First-principles data

Q: What does r2SCAN give for the (110) VIr2Zn surface (space group #123) (3.9 Å thick film)?
A: The calculated bandgap energy is 0.00 eV.

Q: What does PBEsol give for a neutral Sb antisite on the As site (Sb_As) (site 3 of 4) in Ga4BAs4Sb (space group #160) (40-atom cell, chemical potentials of the pure elements)?
A: The energy of formation is 0.73 eV.

Task: estimate the r²SCAN+SOC result for the (101) surface of Nb4WSi3 (space group I4/mcm) (11.2 Å film).
Answer: vacuum work function 4.04 eV

Task: estimate the HSE06 result for AgScO2 (space group #12).
Answer: 50th-percentile optical transition energy 7.198 eV

Task: estimate the r2SCAN result for Zn substituting for Al (site 1 of 2) in In2Ga2Al3Sb7 (space group Imm2) (1 in 6).
Answer: a-axis length 4.417 Å, cell parameter along the b axis 31.11 Å, length of lattice vector c 6.243 Å, average distance from the impurity site to the 4 nearest atoms 2.638 Å and relative change in volume per atom -0.469 %

Task: estimate the PBEsol result for the (11-20) NiCuAl2 surface (space group #160) (6.8 Å thick film).
Answer: surface formation energy 1.49 J/m²

Q: What does PBEsol give for the (10-10) Rb2LiRhBr6 surface (space group #164) (12.6 Å thick film)?
A: The ionization potential (IP) is 5.17 eV.

Task: estimate the r²SCAN+SOC result for the (110) V3W surface (space group #225) (4.3 Å thick film).
Answer: calculated bandgap energy 0.00 eV

Task: estimate the LDA result for the (10-11) PtNi2Ge4 surface (space group #166) (9.8 Å thick film) (remark: doubtful: it includes the strain energy of another functional's geometry).
Answer: surface formation energy 1.23 J/m²

Task: estimate the LDA result for substitutional Sb on the Sn site (Sb_Sn) (next to 1 Ge, 1 Si and 2 Sn) in ordered Sn0.375Ge0.375Si0.25 (space group #6) (sublattice concentration 1/12) (remark: doubtful: it includes the strain energy of another functional's geometry).
Answer: energy of substitution 0.21 eV

Task: estimate the LDA result for a (110) film of K2CuO2 (about 11 Å thick (on the ordered crystal's own axes), with Co for the outermost Cu) (remark: doubtful: the run may have ended in a false, metastable or unconverged electronic or spin state).
Answer: vacuum work function 3.78 eV

Q: What does optB88-vdW give for substitutional Se on the P site (Se_P) in a sheet of LiAlP2S6 (sublattice concentration 1/8) (remark: doubtful)?
A: The ionization potential (IP) is 5.43 eV.